DFT results

Within DFT-PBE, Lu$_{5}$Pt$_{2}$Sn in I4/mcm, #140 is found to have a mean atomic volume of 24 Å³/atom.

Within DFT-r2SCAN, Li$_{6}$(SO$_{4}$)$_{2}$S in C2, #5 is found to have a mean atomic volume of 12 Å³/atom.

Within DFT-r2SCAN, Nd$_{4}$PO$_{4}$I in Cmcm, #63 (remark: 4f moments left out) is found to have a total magnetic moment per atom of 0.0 μB per atom.

Within learned potential, on a structure that it relaxed and DFT didn't, the Ni$_{5}$Cu$_{2}$(001) surface in C2/m, #12 is found to have a H adsorption energy from a machine-learned potential (geometry optimized with that potential, not DFT) of -0.39 eV, a ML-potential ΔE$_{ads}$(OH) on the ML-relaxed, not DFT-relaxed, structure of -0.15 eV and an E$_{ads}$(H) − E$_{ads}$(OH) (ML potential energies and geometry, not DFT-relaxed) of -0.24 eV.

Within DFT-HSE06, CaSiSe$_{3}$ in P2$_{1}$/c, #14 is found to have a calculated VBM–CBM gap of 3.3 eV.

Within r²SCAN, WSe$_{2}$ grown in a hydrogen ambient (10^−4 bar, 1100 °C, anion share 0.65) with Nb at a doping level of 10^20.7 cm⁻³ and given a post-growth anneal at 675 °C is found to have a log10 hole carrier concentration (cm-3) of 20.70, an acceptor energy level of 0.0823 eV, a log₁₀(solubility/cm⁻³) of 21.08 and a supersaturation in energy terms of -0.265 eV.

YAl$_{3}$C$_{3}$ in P$\bar{3}$1m, #162 was studied in DFT-r2SCAN, where its crystal density equals 3.67 g cm⁻³ and its cohesive energy equals 5.67 eV/atom.

YFeRhSi2 in I-4m2 was studied in r²SCAN+rVV10, where its formation energy equals -0.9 eV/atom.